DFT results

Compound, Case, Method, Remark, Filled Kohn-Sham level of H relative to the conduction band minimum (charge -1) [eV]
H interstitial in an amorphous In-La mixed oxide (In:La = 5:1 by moles of metal), mean over sites, HSE06 (relaxed in HSE06), "a learned potential made the glass; probably too shallow; leaves out levels buried in the valence band, so may be too shallow", -2.06